DFT (r2SCAN) gives Mg4Sb2O9 in P-3c1, #165 (300 K) a median free path (heat carriers) of 75 nm, a median speed (heat carriers) of 4.1 km/s and a median lifetime (heat carriers) of 16 ps.
HSE06 + spin-orbit coupling predicts that AlB2-type HfB2 in P6/mmm has a undoped conductivity over relaxation time (300 K) of 500 ×10¹⁸ per Ω m s, a undoped conductivity over relaxation time (600 K) of 490 ×10¹⁸ per Ω m s and a undoped conductivity over relaxation time (900 K) of 490 ×10¹⁸ per Ω m s.
DFT (r2SCAN) predicts that YScTeO6 in P-31c (at 600 K) has a frequency below which heat is carried in 100 nm grains (50%) of 80 cm-1 and a frequency below which heat is carried in 100 nm grains (90%) of 230 cm-1.
r2SCAN+U gives Sr2FeAlO6 in P4/mmm, #123 (300 K) a median free path (heat carriers) of 17 nm, a median speed (heat carriers) of 3.6 km/s and a median lifetime (heat carriers) of 5.4 ps.
r2SCAN+U+rVV10 predicts that Mn(H2SO4)2(HSO4)2 in P21/c, #14 has an isochoric specific heat at 298 K of 0.802 J/(g K).
DFT (r2SCAN) gives La3ScO6 in Cmc21, #36 (600 K) a lattice thermal conductivity of 1.6 W/(m K), an isotopically pure lattice thermal conductivity of 1.6 W/(m K), a lattice thermal conductivity in 100 nm grains of 1.4 W/(m K), a lattice thermal diffusivity of 0.68 mm²/s, an isochoric heat capacity of 2.42 MJ/(m³ K) and a heat capacity weighted anharmonic linewidth percent of frequency of 6.4.
r2SCAN+rVV10 predicts that YH2Br in P-3m1, #164 (remark: without LO-TO splitting) has a highest zone-center phonon of 1246 cm-1.
DFT (r2SCAN) gives CsCl-type TiCo (remark: without LO-TO splitting) a highest zone-center phonon of 243 cm-1.
r2SCAN+rVV10 predicts that C8H6O2N2S4 in P-1, #2 has a highest phonon frequency of 3146 cm-1, a mean phonon frequency of 926 cm-1, a Debye temperature of the mean phonon frequency of 1777 K, a widest phonon gap of 1316 cm-1, a zero point energy of 172.3 meV/atom and an isochoric specific heat at 298 K of 0.880 J/(g K).
DFT (r2SCAN) gives BaSr4O5 in C2/m, #12 a rms displacement along one axis at 298 K (Ba) of 0.084 Å, a rms displacement along one axis at 298 K (Sr) of 0.080 Å and a rms displacement along one axis at 298 K (O) of 0.093 Å.
r2SCAN+U predicts that LuCrO4 in I4122, #98 has a theoretical least direct gap of 0.62 eV.
DFT (r2SCAN) gives BaPd2As2 in P4/mmm a resistivity at 300 K of 27.0 μΩ cm.